Calculated properties

Mg2RhGe (#194) / DFT-r2SCAN / V/N: 17.3 A^3/atom
NbAu (#67) / DFT-r2SCAN / V/N: 17.6 A^3/atom
Y8SiSe3S3 (R-3m) / DFT-r2SCAN / V/N: 24.1 A^3/atom
SrAgSnTe3 (#11) / r²SCAN+rVV10 / V/N: 31.0 A^3/atom
RaS (Fm-3m) / r²SCAN+rVV10 / V/N: 35.7 A^3/atom
ordered FeGa0.25Al0.75 (#47) / DFT-r2SCAN / V/N: 12.8 A^3/atom
UTe2Br2 (#12) / r²SCAN+rVV10 / V/N: 34.0 A^3/atom
TiFeAs (#62) / DFT-r2SCAN / V/N: 14.1 A^3/atom
Rb2Pb3Cl8 (#12) / r²SCAN+rVV10 / V/N: 35.9 A^3/atom
C18H15BrO3 (#2) / r²SCAN+rVV10 / V/N: 9.6 A^3/atom
AgIn3Ga (#64) / DFT-r2SCAN / V/N: 23.1 A^3/atom
NiPtF2 (R-3m) / r²SCAN+U+rVV10 / V/N: 14.3 A^3/atom